DFT results

compound; symmetry; system; method; remark; spin polarisation near the Fermi level [%]; largest spin moment on one atom [μB]
Ba2RuNbO6; P4/mmm; +2.4% biaxial strain in the (110) plane, other dimensions held; GGA-PBE; doubtful; -35.68; 1.060